Simulation summary

Sr2MgSb2 in Cmc21 by PBEsol -> B_0 33 GPa